Simulation summary

Compound  Space group  Case  Theory  Remark  Work function Φ [eV]
RuRh2Pt6  C2/m  (100) surface, 8.2 Å film  r2SCAN  -  5.14
perovskite CaRuO₃ (001)  -  d_slab = 7.9 Å  r2SCAN  -  4.17
hexagonal VIr₃ (10-10)  P6₃/mmc  d_slab = 9.4 Å  HSE12s  -  5.20
RuIr₂Co₂  -  thin (0001)-oriented layer, ~10 Å thick, indexed on the ordered crystal's axes, outermost Ir replaced by Ag  PBEsol+SOC  -  4.68
tetragonal Ti₃W₂Zn (110)  P4/mmm  d_slab = 4.5 Å  r2SCAN+SOC  -  4.50
monoclinic Ti₂Te₃ (100)  C2/m  d_slab = 12.0 Å  r2SCAN  doubtful: the differences between the cells may be largely numerical noise or rounding  4.45
Sc2PtPd  -  (110) film, about 9 Å thick, with Li for the outermost Pd  mBEEF  -  3.73
hexagonal ZrAuIn (10-10)  P-62m  d_slab = 6.2 Å  LDA  -  3.81
orthorhombic Ag₂H₂F₅ (010)  Immm  d_slab = 9.6 Å  HSE06  doubtful  7.93
hexagonal HfV₆Sn₆ (10-11)  P6/mmm  d_slab = 8.3 Å  HSE06  -  4.41
Mg₂ZnSi  -  thin (010)-oriented layer, ~8 Å thick, indexed on the ordered crystal's axes, outermost Mg replaced by Al  r2SCAN  -  4.17
orthorhombic MgPd₂ (010)  Pnma  d_slab = 8.2 Å  r2SCAN+SOC  -  4.17
BaZn₂Sb₂  -  thin (100)-oriented layer, ~13 Å thick, indexed on the ordered crystal's axes, outermost Zn replaced by Cd  r2SCAN  -  3.82
tetragonal V₄WRu (101)  P4/mmm  d_slab = 11.3 Å  HSE06  -  3.87
BaCoSi2  -  (100) film, about 10 Å thick (on the ordered crystal's own axes), with La for the outermost Ba  r2SCAN  -  3.58
W₂Cr  -  thin (101)-oriented layer, roughly 12 Å in thickness, a {310} face of the cubic parent, outermost tungsten substituted with silicon  HSE06  -  4.63
hexagonal MgGa (11-20)  P-6m2  d_slab = 9.5 Å  r2SCAN  -  3.34
eta-Ti₃N₂ (11-20)  R-3m  d_slab = 7.5 Å  PBEsol  -  3.19
rhombohedral Au₄In₂Sb (10-11)  R-3m  d_slab = 12.5 Å  r2SCAN  -  4.49
orthorhombic Cu₂ZnAl₂ (100)  Pmmn  d_slab = 6.1 Å  r2SCAN  doubtful  4.53
cubic BaNiSn (110)  P2₁3  d_slab = 9.7 Å  PBEsol  -  2.64
Sc3Rh2  P-3m1  (0001) surface, 16.6 Å film  PBEsol  -  2.85
hexagonal Mg₃RuRh₂Sn₃ (10-10)  P-62m  d_slab = 19.5 Å  r2SCAN+D3(BJ)-ATM  -  4.24
tetragonal Co₄CuGa₅ (110)  P4/mmm  d_slab = 6.0 Å  r2SCAN+rVV10  doubtful  4.80
Sr2PdGa10  I4/mmm  (101) surface, 8.6 Å film  r2SCAN+rVV10  -  4.08
WMo3ReS10  Cm  sheet, 2 layers  rev-vdW-DF2  -  4.15
orthorhombic WReS₄  Pmmn  two-dimensional structure, layer count 1  vdW-DF-cx  -  4.36
orthorhombic Mg₈Au₃Bi₂ (010)  Cmmm  d_slab = 7.3 Å  HSE12s  -  4.36
orthorhombic Hf₃Rh₂CuGaAl₂ (010)  Amm2  d_slab = 6.2 Å  PBEsol  -  4.26
tetragonal PdIn₂ (100)  I4/mcm  d_slab = 13.1 Å  HSE06  -  3.72
PdNiSn  -  thin (010)-oriented layer, ~9 Å thick, indexed on the ordered crystal's axes, outermost Pd replaced by Ag  HSE06  -  4.32
hexagonal Zr₂NiP₂ (10-10)  P6₃/mmc  d_slab = 9.7 Å  PBEsol  -  3.76